Q: What does r²SCAN give for CaMgAuGa [C2/m]?
A: The Au-site V_zz is 12.0 ×10²¹ V/m², the Au quadrupolar asymmetry parameter η_Q is 0.95, the magnitude of e²qQ/h at the Au site is 159 MHz and the highest zero-field quadrupole resonance frequency of the Au nuclei is 90.4 MHz.